Simulation summary

formula & symmetry & system & theory & result \\
\hline
Ni7Cu2 & P-62m & (10-10) surface, 17.6 Å film & GGA-PBEsol & density of states N(E) averaged over approximately E_F ± 0.2 eV 1.603 states/eV per atom; spin polarization P close to the Fermi level -76.94 %; largest atomic spin magnetic moment 0.751 μB \\
PdSeICl & P1̄ & - & r2SCAN+rVV10 & cell volume per atom 26.8 Å3/atom \\